First-principles data

1. CaRuRhC2 (space group I-4m2), (100) facet, 14.8 Å thick: rev-vdW-DF2 workfunction 4.9 eV
2. MnCo4 (space group I4/m), (110) facet, 3.9 Å thick: PBEsol workfunction 4.6 eV
3. MgSc2Au2 (space group P4/mbm), (100) surface, 15.3 Å film: PBEsol workfunction 3.5 eV
4. Ti2Ta2Zn (space group Fmmm), (100) facet, 5.2 Å thick: LDA workfunction 3.4 eV
5. Nb5In (space group P4/mmm), (110) surface, 7.2 Å film: HSE06 workfunction 4.6 eV
6. Sc2RuSn (space group P4/mmm), (110) facet, 9.1 Å thick: HSE06 workfunction 3.9 eV
7. NiSnBi, (11-20) film, about 8 Å thick (on the ordered crystal's own axes), with Sb for the outermost Sn: HSE06 workfunction 4.3 eV
8. NbSn2S6, sheet: r2SCAN-L workfunction 6.0 eV
9. MgNi2In (space group P63/mmc), (10-10) surface, 7.4 Å film: HSE06 workfunction 4.3 eV
10. Mo2CoNi2Si4 (space group P-3m1), (11-20) surface, 7.5 Å film: r2SCAN workfunction 4.4 eV
11. CoPt3 (space group I4/mmm), (100) facet, 5.7 Å thick: HSE06 workfunction 5.1 eV
12. LaC8 (space group P6/mmm), (10-10) facet, 8.6 Å thick: r2SCAN workfunction 1.6 eV
13. TmCo2Ge2 (space group I4/mmm), (100) facet, 3.9 Å thick: SOGGA workfunction 4.2 eV
14. Ba3Sr2Pt, (100) slab, thickness ≈ 9 Å, indices referred to the ordered cell, Ca substituted for the outermost Ba: PBEsol workfunction 2.8 eV
15. Pd3Bi (space group Pmma), (100) facet, 21.1 Å thick: HSE06 workfunction 4.5 eV
16. CaLaRh4In2 (space group P-6m2), (11-20) facet, 4.5 Å thick: r2SCAN workfunction 3.4 eV